Computed values

compound; system; method; remark; result
Si3H8* → SiH3SiH2SiH2* + H* elementary reaction on Si-terminated PtSi ((011) facet, axes b < a < c) with an Si precoverage of 15.8 per nm²; periodic surface cell of 1.58 square nanometres; harmonic transition-state theory on RPBE//rev-vdW-DF2; "the search may have missed a lower arrangement of the layer; the reactant is unbound in this method, so this means little"; "log10 of the forward rate coefficient in s⁻¹ at 200 °C 4.2; log10 of the forward rate coefficient in s⁻¹ at 300 °C 5.5; log10 of the forward rate coefficient in s⁻¹ at 400 °C 6.4"
reaction Ru(PhEt)(chd)* + O* → Ru(cyclo[C(CH2CH2)CHCHCHCHCH])(chd)* + OH* on Ru(10-15); PhEt: ethylbenzene, chd: 1,3-cyclohexadiene; harmonic transition-state theory on RPBE//rev-vdW-DF2; "a bond is so stretched that an adsorbate may be little more than its pieces; an adsorbate's ring lies on the surface, and has nearly left its metal"; "log10 of the forward rate constant in s⁻¹ at 200 °C, per site at unit coverages -12.0; log10 of the forward rate constant in s⁻¹ at 300 °C, per site at unit coverages -7.9; log10 of the forward rate constant in s⁻¹ at 400 °C, per site at unit coverages -5.0"
*CH3NCH2 → *CH3NCH + *H over Ni(111); -; harmonic transition-state theory on rev-vdW-DF2; this method missed its lab check on barriers; "log10 of the forward rate coefficient in s⁻¹ at 200 °C 11.9; log10 of the forward rate coefficient in s⁻¹ at 300 °C 12.1; log10 of the forward rate coefficient in s⁻¹ at 400 °C 12.3; log10(k_rev/s⁻¹) at 300 °C, per site at unit coverages 7.0; log10 of the reaction probability per gas-surface collision at 300 °C 0.0"
elementary step SiBrI3* + * → SiI3* + Br* on Mo5Si3(110) with Si termination; -; harmonic transition-state theory on r²SCAN+rVV10//rev-vdW-DF2; the same calculation in rev-vdW-DF2 missed its lab check on barriers; "log10 of the forward rate coefficient in s⁻¹ at 200 °C 6.9; log10 of the forward rate coefficient in s⁻¹ at 300 °C 7.9; log10 of the forward rate coefficient in s⁻¹ at 400 °C 8.7; log10(k_rev/s⁻¹) at 300 °C, per site at unit coverages 4.6; log10 of the reaction probability per gas-surface collision at 300 °C 0.0"
cleavage of Si2Cl6* into SiCl2SiCl3* and Cl* on the (111) face of Ni/Si-terminated NiSi predosed with 1.9 acac per square nanometre; 1.54 nm² cell, acac: acetylacetonate; harmonic transition-state theory on r²SCAN+rVV10//rev-vdW-DF2; "the same calculation in rev-vdW-DF2 missed its lab check on clean surfaces' barriers; may be too fast, as any rise to the separated fragments isn't counted"; "log10 of the forward rate coefficient in s⁻¹ at 200 °C 2.3; log10 of the forward rate coefficient in s⁻¹ at 300 °C 4.0; log10 of the forward rate coefficient in s⁻¹ at 400 °C 5.2; log10 of the probability of reaction per impinging gas molecule at 300 °C, provided the layer does not block it -7.6"
surface reaction Ta(CH3O)4N* → Ta(CH3O)3N* + CH3O* on the N termination of ε-phase TaN(10-11); -; harmonic transition-state theory on r²SCAN+rVV10//rev-vdW-DF2; the same calculation in rev-vdW-DF2 missed its lab check on barriers; "log10 of the forward rate coefficient in s⁻¹ at 200 °C 11.4; log10 of the forward rate coefficient in s⁻¹ at 300 °C 11.8; log10 of the forward rate coefficient in s⁻¹ at 400 °C 12.0; log10(k_rev/s⁻¹) at 300 °C, per site at unit coverages 0.0"
CF2C(OH)CHC(CF3)OH* → CF3C(O)CHC(CF2)OH* + H* on η2-CuAl(001) (Al/Cu-terminated, axis convention b < c < a); -; harmonic transition-state theory on rev-vdW-DF2; this method missed its lab check on barriers; "log10 of the forward rate coefficient in s⁻¹ at 200 °C 7.5; log10 of the forward rate coefficient in s⁻¹ at 300 °C 8.5; log10 of the forward rate coefficient in s⁻¹ at 400 °C 9.3; log10(k_rev/s⁻¹) at 300 °C, per site at unit coverages 1.7; log10 of the reaction probability per gas-surface collision at 300 °C 0.0"
dissociation of Ir(cyclo[CCHCHCHCH])(C2H4)2* into Ir(C2H4)2* and cyclo[CCHCHCHCH]* on Al/Ir-terminated IrAl(110); -; harmonic transition-state theory on optB88-vdW//rev-vdW-DF2; "the same calculation in rev-vdW-DF2 missed its lab check on barriers; an adsorbate's ring lies on the surface, and has nearly left its metal"; "log10 of the forward rate coefficient in s⁻¹ at 200 °C 7.3; log10 of the forward rate coefficient in s⁻¹ at 300 °C 8.5; log10 of the forward rate coefficient in s⁻¹ at 400 °C 9.3"
elementary step CH3O* + * → CH3* + O* on NiAl(100) with Al termination; -; harmonic transition-state theory on RPBE//rev-vdW-DF2; -; "log10 of the forward rate coefficient in s⁻¹ at 200 °C -1.1; log10 of the forward rate coefficient in s⁻¹ at 300 °C 1.5; log10 of the forward rate coefficient in s⁻¹ at 400 °C 3.4; log10(k_rev/s⁻¹) at 300 °C, per site at unit coverages -10.9"
the reaction TaF5* → TaF4* + F* on Al-terminated Al3Ta(110) precovered with 17.2 H per nm²; 1.4 nm² cell; harmonic transition-state theory on rev-vdW-DF2; "this method missed its lab check on clean surfaces' barriers; the surface itself rearranges; the search may have missed a lower arrangement of the layer; may include a further rebuilding of the surface; may be too fast, as any rise to the separated fragments isn't counted"; "log10 of the forward rate coefficient in s⁻¹ at 200 °C 5.4; log10 of the forward rate coefficient in s⁻¹ at 300 °C 6.6; log10 of the forward rate coefficient in s⁻¹ at 400 °C 7.4"
reaction acac* → CH3C(O)CHC(CH2)O* + H* on Al/Cu-terminated θ-CuAl2(101); acac: acetylacetonate; harmonic transition-state theory on rev-vdW-DF2; this method missed its lab check on barriers; "log10 of the forward rate coefficient in s⁻¹ at 200 °C 2.7; log10 of the forward rate coefficient in s⁻¹ at 300 °C 4.3; log10 of the forward rate coefficient in s⁻¹ at 400 °C 5.5; log10(k_rev/s⁻¹) at 300 °C, per site at unit coverages 5.8"
the reaction Mo(CH2CHCHCH2)3* → Mo(CH2CHCHCH2)2(CH2CHCHCH)* + H* on Mo(110) precovered with 9.1 NH per nm²; 1.75 nm² cell; harmonic transition-state theory on rev-vdW-DF2; "this method missed its lab check on clean surfaces' barriers; an adsorbed state may be short-lived; the layer has a lower arrangement that the search missed; the barrier may be too low, as DFT didn't follow the whole path; may be too fast, as any rise to the separated fragments isn't counted"; "log10 of the forward rate coefficient in s⁻¹ at 200 °C 4.0; log10 of the forward rate coefficient in s⁻¹ at 300 °C 5.6; log10 of the forward rate coefficient in s⁻¹ at 400 °C 6.7"
*HCN → *CN + *H on the Al/Ru-terminated RuAl(110) facet; -; harmonic transition-state theory on optB88-vdW//rev-vdW-DF2; the same calculation in rev-vdW-DF2 missed its lab check on barriers; "log10 of the forward rate coefficient in s⁻¹ at 200 °C 4.3; log10 of the forward rate coefficient in s⁻¹ at 300 °C 6.0; log10 of the forward rate coefficient in s⁻¹ at 400 °C 7.2; log10(k_rev/s⁻¹) at 300 °C, per site at unit coverages 6.1; log10 of the reaction probability per gas-surface collision at 300 °C 0.0"
SiHCl3(ad) → SiHCl2(ad) + Cl(ad) on Co/Si-terminated CoSi(100) precovered with 13.7 × 10¹⁴ Si atoms/cm²; periodic surface cell of 1.17 square nanometres; harmonic transition-state theory on rev-vdW-DF2; "this method missed its lab check on clean surfaces' barriers; the saddle is mainly another motion than the bond's breaking"; "log10 of the forward rate coefficient in s⁻¹ at 200 °C 6.1; log10 of the forward rate coefficient in s⁻¹ at 300 °C 7.2; log10 of the forward rate coefficient in s⁻¹ at 400 °C 8.0; log10(k_rev/s⁻¹) at 300 °C, per site at unit coverages -1.9; log10 of the reaction probability per gas-surface collision at 300 °C -5.2"
reaction Rh(acac)(cod)* + O* → Rh(acac)* + cyclo[CH(O)CH2CH2CHCHCH2CH2CH]* on Rh(211); acac: acetylacetonate, cod: 1,5-cyclooctadiene; harmonic transition-state theory on optB88-vdW//rev-vdW-DF2; "the same calculation in rev-vdW-DF2 missed its lab check on barriers; the barrier may be far too high, as the path may not begin at the reactant's lowest pose; only an estimate, as no saddle converged"; "log10 of the forward rate constant in s⁻¹ at 200 °C, per site at unit coverages -6.9; log10 of the forward rate constant in s⁻¹ at 300 °C, per site at unit coverages -3.4; log10 of the forward rate constant in s⁻¹ at 400 °C, per site at unit coverages -0.9; log10(k_rev/s⁻¹) at 300 °C, per site at unit coverages -1.2"
reaction Al(CH3)* → Al* + CH3* on Al/Rh-terminated RhAl(110) precovered with 4.0 Cl per nm²; periodic surface cell of 1.01 square nanometres; harmonic transition-state theory on RPBE//rev-vdW-DF2; the barrier may be too high, as the path starts above the reactants' lowest state; "log10 of the forward rate coefficient in s⁻¹ at 200 °C -11.2; log10 of the forward rate coefficient in s⁻¹ at 300 °C -7.1; log10 of the forward rate coefficient in s⁻¹ at 400 °C -4.3"